Simulation summary

[HSE06 (partly with r2SCAN force constants) + T-matrix] C [No. 227], substitutional Pd (Pd_C), charge +1, 1 unpaired electron (remark: not checked against measurements; leaves out scattering by the defect's spin or reorientation; rough, as its spin state depends on the k-points): lowest-lying phonon scattering resonance frequency, phase-shift derived, sharp or broad = 4.4 THz